Simulation summary

Compound  Case  Functional  Remark  Result
gaseous SiCl2(NEtMe)  name: dichloro(ethylmethylamido)silicon  binary-encounter-Bethe (BEB) theory on G0W0 levels//ωB97X-D3(BJ)  this method missed its lab check  peak electron-impact TICS 21.1 Å²
gaseous ZrCl3(NiPr2)  name: trichloro(diisopropylamido)zirconium  binary-encounter-Bethe (BEB) theory on G0W0 levels//ωB97X-D3(BJ)  not checked against measurements  peak electron-impact TICS 33.9 Å²; energy of the electron-impact ionisation cross-section maximum 72 eV
gaseous GeMeBr3  name: tribromo(methyl)germane  binary-encounter-Bethe (BEB) theory on G0W0 levels//ωB97X-D3(BJ)  this method missed its lab check  peak electron-impact TICS 19.0 Å²
gaseous SnMe3(CH2Ph)  name: (benzyl)trimethyltin  binary-encounter-Bethe (BEB) theory on G0W0 levels//ωB97X-D3(BJ)  this method missed its lab check  peak electron-impact TICS 31.5 Å²
gaseous MnH(CO)  name: carbonylhydridomanganese  binary-encounter-Bethe (BEB) theory on G0W0 levels//ωB97X-D3(BJ)  not checked against measurements  peak electron-impact TICS 7.67 Å²; energy of the electron-impact ionisation cross-section maximum 86 eV
gaseous InEt2Cl  name: chlorodiethylindium  binary-encounter-Bethe (BEB) theory on Hartree-Fock orbitals with an ωB97M-V threshold  this method missed its lab check  peak electron-impact TICS 18.4 Å²
gaseous SnMe2Br2  name: dibromodimethyltin  binary-encounter-Bethe (BEB) theory on G0W0 levels//ωB97X-D3(BJ)  this method missed its lab check  peak electron-impact TICS 19.0 Å²
gaseous ZnMePh  name: methyl(phenyl)zinc  binary-encounter-Bethe (BEB) theory on G0W0 levels//ωB97X-D3(BJ)  this method missed its lab check  peak electron-impact TICS 20.4 Å²
gaseous SnMe3(NEt2)  name: (diethylamido)trimethyltin  binary-encounter-Bethe (BEB) theory on G0W0 levels//ωB97X-D3(BJ)  this method missed its lab check  peak electron-impact TICS 28.8 Å²
gaseous As(NH2)3  name: triaminoarsine  binary-encounter-Bethe (BEB) theory on Hartree-Fock orbitals with an ωB97M-V threshold  this method missed its lab check  peak electron-impact TICS 11.2 Å²
gaseous Hf(OMe)4(NCMe)  name: (acetonitrile)tetramethoxohafnium  binary-encounter-Bethe (BEB) theory on G0W0 levels//ωB97X-D3(BJ)  not checked against measurements  peak electron-impact TICS 32.0 Å²; energy of the electron-impact ionisation cross-section maximum 80 eV
gaseous SiHFI2  name: fluorodiiodosilane  binary-encounter-Bethe (BEB) theory on Hartree-Fock orbitals with an ωB97M-V threshold  this method missed its lab check  peak electron-impact TICS 13.5 Å²
gaseous CoCp(CO)(CNMe)  name: carbonyl(cyclopentadienyl)(methyl isocyanide)cobalt  binary-encounter-Bethe (BEB) theory on G0W0 levels//ωB97X-D3(BJ)  not checked against measurements  peak electron-impact TICS 26.8 Å²; energy of the electron-impact ionisation cross-section maximum 83 eV
gaseous SnH2(NH2)2  name: diamidodihydridotin  binary-encounter-Bethe (BEB) theory on G0W0 levels//ωB97X-D3(BJ)  this method missed its lab check  peak electron-impact TICS 10.5 Å²
gaseous SOCl  name: chlorooxosulfur  binary-encounter-Bethe (BEB) theory on Hartree-Fock orbitals with an ωB97M-V threshold  this method missed its lab check  peak electron-impact TICS 7.07 Å²
gaseous ZnCl(OH)  name: chloro(hydroxo)zinc  binary-encounter-Bethe (BEB) theory on G0W0 levels//ωB97X-D3(BJ)  this method missed its lab check  peak electron-impact TICS 8.11 Å²